1. substitutional S on the Si sublattice at the (211) twin boundary in C11b WSi2, one impurity atom per 0.85 nm²: r²SCAN (remark: not checked against measurements) E_seg,min (from a substitutional site in bulk WSi2, negative if bound) -1.40 eV
2. Cl substituting for Si at the coincidence interface of tetragonal WSi2(110) with N-terminated TiN(111), interfacial solute density of one atom per 0.71 nm², 4:9 surface cells in coincidence at 0.2°, TiN side strained by 1.2% and 0.4%: PBEsol (remark: not checked against measurements; an idealized interface, with no sites tried inside the TiN) E_seg,min (from a substitutional site in bulk WSi2, negative if bound) -2.72 eV